{"formula": "V(OH)F", "sg": "R3m", "case": "(01-15) surface", "xc": "r²SCAN+rVV10", "remark": "may be polar", "surface energy [J/m2]": 0.9}
{"formula": "Ga2NaKSb8", "sg": "Pmn2_1, orthorhombic", "case": "(001) slab", "xc": "r²SCAN+rVV10", "remark": "may be polar", "surface energy [J/m2]": 0.5}